Simulation summary

| Compound | Space group | System | Theory | Remark | Result |
|---|---|---|---|---|---|
| wurtzite Al0.67Sc0.33N(0001) film sandwiched between two Mo(110) electrodes under short-circuit boundary conditions | - | 8 cation planes thick, ordered alloy with zigzag chains of the rarer cation, bcc Mo strained to fit the film, abrupt single-domain model, with Ru in place of the metal of the electrode's first plane at its top interface | LDA on r2SCAN+rVV10 geometries | not checked against measurements; an electrode reconstructed; such voltages were far off in lab checks, mostly with the wrong sign | built-in voltage (top electron barrier minus bottom, at zero displacement field) 0.23 V |
| elementary step Mo(CH2CHCH2)4* → Mo(CH2CHCH2)3(CH2CHCH)* + H* on H-covered Mo(110) with 11.4 preadsorbed H atoms per nm² | - | 1.75 nm² cell | rev-vdW-DF2 | this method missed its lab check on clean surfaces' barriers; it binds differently on the clean surface | energy of the transition state less that on the clean surface, both relative to the gas 0.68 eV |
| cubic BAs | F-43m | Hf on B's site, charge -1, Hf relaxed off the site, like an interstitial beside a vacancy, no free-carrier scattering, 1e20 defects/cm³ | HSE06 (partly with r2SCAN force constants) + T-matrix and Boltzmann transport | the same calculation in r2SCAN missed its lab check on dopants that give free carriers; rough, as its electronic state depends on the k-points; rough, as a distortion around the defect is nearly unstable | mean phonon-defect scattering rate (1.5 THz) 130 ns⁻¹; mean phonon-defect scattering rate (2 THz) 97 ns⁻¹; mean phonon-defect scattering rate (3 THz) 210 ns⁻¹; mean phonon-defect scattering rate (4 THz) 250 ns⁻¹; mean phonon-defect scattering rate (6 THz) 170 ns⁻¹; mean phonon-defect scattering rate (8 THz) 160 ns⁻¹ |
| cobalt disilicide (CoSi2) | No. 225 | (111) cleavage through a layer of substitutional Cu on Co sites, fluorite-type structure, 2.05 Cu per nm² or 1 per 4 primitive cells of the plane, neutral cell, cut between atomic planes 1.53 Å apart, with Si outermost on both sides, with Cu in the crystal before cleaving | r2SCAN | - | Bader charge of Cu -0.92 e; shortest Cu-Si distance 2.371 Å; expansion normal to the sheet 0.02 Å |
| pristine α-Al2O3(1-102) | - | ordered monolayer of the thiol C18H38S (R-SH → RS* + H*, R = octadecyl, H* on a surface anion), 2.74 molecules per nm², 2 per cell | BEEF-vdW on rev-vdW-DF2 geometries | not checked against measurements | reaction energy per molecule (from the uncoated surface and the gas, negative if favourable) -2.14 eV |
| gallium nitride (GaN) | No. 186 | substitutional Fe on the Ga site at a pure-edge threading dislocation (b = a), Burgers vector 1/3⟨11-20⟩, line along [0001], glide plane (1-100), core structure: 8 ring, one defect per 10.4 Å of line | HSE06 on r2SCAN geometries | not checked against measurements | most stable charge state (at the core, Fermi level at mid-gap) 0.00 e; most stable charge state (in the bulk, Fermi level at mid-gap) 0.00 e; transition level above the bulk valence band (+1/0, at the core) 0.92 eV; transition level above the bulk valence band (0/-1, at the core) 1.95 eV; transition level above the bulk valence band (0/-1, in the bulk) 2.73 eV |
| β-Si3N4 | P63/m | Mg on Si's site next to Si on N's site, in its lowest form at each charge | r2SCAN | not checked against measurements | relaxation volume (charge +1, Fermi level at the valence band top) 3.1 Å³; relaxation volume (charge +1, Fermi level at the conduction band bottom) 5.4 Å³; slope of the formation energy with tensile biaxial strain in the (001) plane (charge +1, Fermi level at the valence band top) -203 meV/%; slope of the formation energy with tensile strain under uniaxial stress along [100] (charge +1, Fermi level at the valence band top, minimum over orientations) -111 meV/%; slope of the formation energy with tensile strain under uniaxial stress along [100] (charge +1, Fermi level at the valence band top, maximum over orientations) -9 meV/% |
| T-phase (P42/nmc) ZrO2 (001) film with 6 layers of metal ions and vacuum on both sides | - | indexed on a 3.6 × 3.6 × 5.2 Å cell, with 1 × (O replaced by 2 Cl) on each face per 26 Å² cell | PBEsol on r2SCAN+rVV10 geometries | not checked against measurements; the bare film is only metastable; it may have no barrier to the lower form; only metastable | energy change from the bare film (per O replaced by 2 Cl, taking up HCl and giving off H2O, negative if favorable) -0.410 eV |
| SiO2(101) (α-cristobalite) terminated by 2.4 OH and 2.4 trimethylsilyloxy groups per nm² | - | band of the rock of CH3 bonded to Si (the highest in wavenumber of 3 such; one mode per cell) at the reacting site after the step O-H* + HfCl4 → O-HfCl3* + HCl, 1.6 nm² cell | PBEsol | not checked against measurements; one of several forms of this termination; the product may have lower forms; rough, from few k-points | infrared intensity (per cell, summed over both in-plane directions) 120 km/mol |
| step in which adsorbed AlH(CH3)2F and adsorbed RuF4 react to give adsorbed Al(CH3)2F and adsorbed RuHF4 on Al/Ru-terminated RuAl(110) | - | - | optB88-vdW//rev-vdW-DF2 | this method puts whole depositions too far uphill | reaction energy (each species adsorbed separately) 0.21 eV |
| amorphous ternary oxide containing indium and zinc in a mole ratio of 5 to 1 | - | O atom (neighbours In at 2.07 Å (which has 5 O), In at 2.13 Å (5 O), In at 2.13 Å (5 O), In at 2.22 Å (5 O)), defect-free, quenched sample 7, 1 eV broadening, energy scale calibrated to ZnO's measured peak | r2SCAN with a full core hole | such values missed their lab check; a learned potential made the glass | onset of the O K-edge absorption (where the cross-section reaches 0.25 Mb) 531.87 eV; centroid of the O K-edge absorption (over 528 to 548 eV) 538.65 eV; peak energy of the O K-edge absorption (1st of 3 peaks) 533.5 eV; peak energy of the O K-edge absorption (2nd of 3 peaks) 538.2 eV; peak energy of the O K-edge absorption (3rd of 3 peaks) 540.1 eV |
| gas-phase oxidative addition Cu(hfac) + CH3OH → CuH(CH3O)(hfac) | - | hfac: hexafluoroacetylacetonate | ωB97X-D3(BJ) | a species has a lower, rearranged form | reaction entropy at 298 K and 1 bar -166.1 J/(mol K); zero-point contribution to the reaction enthalpy -2.9 kJ/mol |
| ZrSiO4 | I41/amd | vacancy of Si, net spin 1 μB at charge -1 and 0 μB at charge -2, in a metastable form at charge -1 | DD-r2SCAN + one-dimensional multiphonon theory with HSE06 coupling | one charge is never the lowest (negative U); from an extrapolated curve; other routes probably dominate; depends on where the coupling is taken; such values missed their lab check badly, and real capture can be far faster | direct multiphonon capture cross-section at 300 K (hole capture at charge -2) 3.5e-19 cm² |
| interstitial O defect in the near-interface region of a SiO2/4H-SiC(1-100) stack | - | 0.1 Å into the amorphous SiO2 from interface 2, bonded to 1 C + 2 Si at charge +2, bonded to 2 Si at charge -2 | HSE06 | one site in one model; this method missed its lab check | effective correlation energy U (charge +1) 0.71 eV |
| WS2 monolayer on a polar CuInP2Se6 monolayer | - | 2×2 on 1×1 cells, the polar layer strained to fit, as the polar layer's dipole switches from away from WS2 to toward it | rev-vdW-DF2 | not checked against measurements; sensitive to the choice of valence shells | change in energy -1.54 meV/Å² |
| bare Ag(111) | - | ordered monolayer of the alcohol C10H5F17O (R-OH → RO* + ½ H2, R = 1H,1H,2H,2H-perfluorodecyl) | BEEF-vdW on rev-vdW-DF2 geometries | this kind of calculation missed its lab check | packing density with the lowest energy per molecule (out of 2.32, 2.78 and 3.47) 2.78 molecules/nm² |
| iridium oxide (IrO2) | No. 136 | Sc dissolved, rich limits set by the pure elements or spontaneous vacancies, ignoring other compounds | r2SCAN | this method missed its lab check | equilibrium activation energy of diffusion by Ir vacancies, from its most stable site (Ir-rich) 8.69 eV; equilibrium activation energy of diffusion by Ir vacancies, from its most stable site (O-rich) 5.83 eV |
| amorphous ternary oxide containing gallium and zinc in a mole ratio of 2 to 1 | - | O atom (bonded to 3 Ga; 3.22 Å from the defect) at an O vacancy with one H 3.5 Å away (charge -1; as H on metal; the missing O was bonded to 2 Ga and 1 Zn; the metals nearest to the vacant site are Ga at 1.3 Å, Ga at 1.8 Å, Zn at 2.1 Å, Ga at 3.2 Å and Ga at 3.5 Å) | r2SCAN | not checked against measurements; a learned potential made the glass; metals trap two of the electrons; without the cell's charged background, about 0.2 eV higher per unit of positive charge; with the core hole its sign may differ | initial-state O 1s binding-energy shift (relative to its element's mean in the defect-free film) -0.66 eV; initial-state O 1s binding-energy shift (relative to the same atom without the defect) -0.29 eV |
| rutile GeO2(110) fluorinated to 5.6 terminal and 5.6 bridging F/nm² and then modified by replacing 0.9 O/nm² at 2 F per O removed | - | 1.07 nm² cell | r2SCAN+rVV10 | a rebuilt layer, which a real surface needn't reach; from a provisional projection; sensitive to the slab's thickness | mean ICOHP of the intact back bonds to O before the modification (surface Ge bonded to 1 F of the added atoms) -5.27 eV; mean ICOHP of the intact back bonds to O after the modification (surface Ge bonded to 1 F of the added atoms) -5.55 eV |
| first transition state in the aqueous oxidation of the Si-Ge bond of SiH(GeH3)2-GeH3 (a cluster model of SiGe) by H2O2 with NH3 | - | 3 further explicit waters, etchant at 1 mol/L, its parts already together, multistep oxidation; at this point: Si-O forms | B3LYP-D4/C-PCM | - | Si-Ge distance (bond to the leaving group) 2.391 Å; magnitude of the imaginary frequency 80 cm-1; Si-O distance (forming bond) 2.239 Å; angle between the forming bond and the bond to the leaving group 86 degrees |
| Si(100)-(2×1), with one H on each dimer atom | - | etch step (*Si)2(*SiH)SiBr + Br2(g) → (*Si)2SiBr2 + *SiHBr (Br2 breaking the Si-Si dimer bond), 1.18 nm² cell | transition-state theory on r2SCAN+rVV10 | this method missed its lab check on barriers; a lower path may exist; for an etchant aimed at that atom, though a free one may go elsewhere | log10 of the rate of crossing the barrier in s⁻¹ (from the gas at 1 Torr, per free site, 25 °C) -0.2; log10 of the rate of crossing the barrier in s⁻¹ (from the gas at 1 Torr, per free site, 250 °C) 0.8; log10 of the rate of crossing the barrier in s⁻¹ (from the gas at 1 Torr, per free site, 600 °C) 1.5; log10 of the rate constant of crossing the barrier in s⁻¹ (from the adsorbed state, 25 °C) 4.6; log10 of the rate constant of crossing the barrier in s⁻¹ (from the adsorbed state, 250 °C) 7.9; log10 of the rate constant of crossing the barrier in s⁻¹ (from the adsorbed state, 600 °C) 9.7 |
| elementary step CH3C(N)NCH2O* + O* → CH3C(N)NCHO* + OH* on Cu(111) | - | - | harmonic transition-state theory on optB88-vdW//rev-vdW-DF2 | the same calculation in rev-vdW-DF2 missed its lab check on barriers | log10 of the forward rate constant in s⁻¹ (200 °C, per site at unit coverages) 4.8; log10 of the forward rate constant in s⁻¹ (300 °C, per site at unit coverages) 6.2; log10 of the forward rate constant in s⁻¹ (400 °C, per site at unit coverages) 7.2; log10 of the backward rate constant in s⁻¹ (300 °C, per site at unit coverages) -3.2 |
| the gas-phase ligand exchange TaH3F2 + BH3 → TaH4F + BH2F | - | - | collision-limit rate theory on ωB97M-V//ωB97X-D3(BJ) | not checked against measurements; no saddle was found, and the real rate may be far lower; the pair may be trapped as a complex | log10 of an upper bound on the reaction probability per collision (100 °C, high-pressure limit) -10.0; log10 of an upper bound on the reaction probability per collision (200 °C, high-pressure limit) -7.6; log10 of an upper bound on the reaction probability per collision (300 °C, high-pressure limit) -6.0; log10 of an upper bound on the reaction probability per collision (400 °C, high-pressure limit) -5.0 |
| one F atom replacing one O atom in a-InGaZnO4 at a reduced density of 5.53 g/cm³ | - | - | DD-PBE0 | a learned potential made the glass; not checked against measurements; some of the neutral vacancies are shallow in r2SCAN, and may ionise in a larger cell | standard deviation over sites of the Fermi level, counted upwards from the conduction band minimum, at which the ion takes two electrons and parts into a neutral O vacancy and a distant ion (charge +1) 0.20 eV |